Calculated properties

crystal  case  method  remark  result
bare ruthenium (0001) substrate  band of the symmetric C-H stretch of CH3 bonded to three Ru (one mode per cell) at the reacting site after the step NMe2* → NMe* + CH3* (earlier: NMe2 is adsorbed alone), computational cell 1.0 nm² in area  DFT (PBEsol)  not checked against measurements; the product may have lower forms  IR intensity per cell from the dynamic dipole normal to the surface 0.0 km/mol
bare molybdenum (110) substrate  band of the symmetric Mo-C stretch of CH bonded to two C and two Mo (mixed with the Mo-C stretch of CH bonded to two C and Mo; skeletal bend at CH bonded to two C and two Mo; one mode per cell) at the reacting site after the step RuCp2 → Ru(C5H5)* + C5H5*, computational cell 1.1 nm² in area  DFT (PBEsol)  not checked against measurements; the product may have lower forms  IR intensity per cell from the dynamic dipole normal to the surface 0.1 km/mol
hydroxylated m-HfO₂(1̄11) surface (OH coverage: 2.3 nm⁻² terminal, 2.3 nm⁻² bridging)  band of the symmetric C-H stretch of CH3 bonded to In (2 modes per cell) at the reacting site after the step O-H* + InMe3 → O-InMe2* + CH4, computational cell 1.3 nm² in area  rev-vdW-DF2  not checked against measurements; the product may have lower forms  IR intensity per cell from the dynamic dipole normal to the surface 5.4 km/mol
β-Si₃N₄(0001) with surface densities of 6.0 nm⁻² for NH₂ and 6.0 nm⁻² for NH  band of the wag of NH2 bonded to Hf and Si (the 2nd highest in wavenumber of 3 such; one mode per cell) at the reacting site after the step N-H* + HfCl4 → N-HfCl3* + HCl, computational cell 1.5 nm² in area  r²SCAN+rVV10  not checked against measurements; the product may have lower forms  IR intensity per cell from the dynamic dipole normal to the surface 38 km/mol
amorphous InGaZnO₄ slab bearing 6.9 OH per square nanometer of surface  band of the bend of OH bonded to two Zn (one mode per cell) at the reacting site after the step O-H* + O-MoO2Cl* → (O)2MoO2* + HCl (earlier: MoO2Cl2 binds at O-H and loses Cl as HCl), computational cell 1.2 nm² in area  DFT (PBEsol)  not checked against measurements; one small patch, and a learned potential made the glass; the product may have lower forms; rough, from few k-points  in-plane IR intensity per cell (x + y) 170 km/mol
OH-terminated α-cristobalite SiO₂(101) with 4.9 single Si-OH groups per nm²  band of the Si-O stretch of OH bonded to Si (mixed with the motion of the slab's own bonds; 2 modes per cell) at the reacting site before the step O-HfBr3* + NH3 → O-HfBr2(NH2)* + HBr (earlier: HfBr4 binds at O-H and loses Br as HBr), computational cell 1.6 nm² in area  r²SCAN+rVV10  not checked against measurements  IR intensity per cell from the dynamic dipole normal to the surface 19 km/mol
clean Si(111)-2×2 with adatoms  band of the umbrella of CH3 bonded to Si (one mode per cell) at the reacting site after the step SiH3CH3(g) → SiH2CH3* + H* (at an adatom and the nearest rest atom (bare Si and bare Si)), 1.5 nm² cell  rev-vdW-DF2  not checked against measurements; the product may have lower forms  IR intensity per cell from the dynamic dipole normal to the surface 1.3 km/mol
hydroxylated α-Al2O3(0001), with 15.3 bridging OH per nm²  band of the O-H stretch of hydrogen-bonded OH bonded to two Al (one mode per cell) at the reacting site after the step O-H* + HfCl4 → O-HfCl3* + HCl, 1.4 nm² cell  DFT (PBEsol)  not checked against measurements; the product may have lower forms; rough, from few k-points  in-plane IR intensity per cell (x + y) 260 km/mol
bare iridium (111) substrate  band of the wag of CH2 bonded to C and Ir (mixed with the rock of CH3 bonded to C; 2 modes per cell) at the reacting site after the step ZnEt* → Zn* + Et* (earlier: ZnEt2 dissociates at its bond to Et), computational cell 1.0 nm² in area  r²SCAN+rVV10  not checked against measurements; noisy force constants; the product may have lower forms  IR intensity per cell from the dynamic dipole normal to the surface 4.9 km/mol
hydroxylated MgO(111), with 13.1 bridging OH per nm²  band of the bend of OH bonded to three Mg (the highest in wavenumber of 4 such; one mode per cell) at the reacting site after the step O-H* + Hf(NMe2)4 → O-Hf(NMe2)3* + HNMe2, computational cell 0.9 nm² in area  r²SCAN+rVV10  not checked against measurements; the product may have lower forms  IR intensity per cell from the dynamic dipole normal to the surface 12 km/mol
bare AlN(101̄0) surface with no adsorbates  band of the C-H stretch of CH3 bonded to N (the 4th highest in wavenumber of 6 such; 2 modes per cell) at the reacting site after the step Hf(NMe2)4 → Hf(NMe2)3* + NMe2*, computational cell 0.9 nm² in area  r²SCAN+rVV10  not checked against measurements; the product may have lower forms  IR intensity per cell from the dynamic dipole normal to the surface 15 km/mol
bare copper (110) substrate  band of the symmetric C-H stretch of CH3 bonded to N (2 modes per cell) at the reacting site after the step SiMe3(NMe2) → SiMe3* + NMe2*, computational cell 1.1 nm² in area  DFT (PBEsol)  not checked against measurements; the product may have lower forms  IR intensity per cell from the dynamic dipole normal to the surface 17 km/mol